Computed values

crystal	symmetry	system	functional	softest optical mode frequency at q = 0 (negative if unstable) [cm^-1]
monoclinic As2MoP2W	Cm	-	PET-OMat-S (machine-learned potential)	137.3
delta-TiH2	Fm-3m	+2% uniaxial strain along [110], other dimensions held	PBEsol	1097
orthorhombic Cu3InO6	Cmmm	-	MACE-MPA-0 (machine-learned potential)	90.01
tetragonal AuCuIn8Ni2	P422	-	PBEsol	55.12